Computed values

crystal & case & functional & d(Ge–Br) of the new bond in the product [Å] & d(Ge–H) of the new bond in the product [Å] \\
\hline
hydrogen-terminated germanium (111) with one Ge-H bond per top-layer atom & etch step (*Ge)3GeH + HBr(g) → (*Ge)2GeHBr + *GeH (HBr breaking the Ge-Ge back bond), 1.25 nm² cell & r2SCAN+rVV10 & 2.35 & 1.53 \\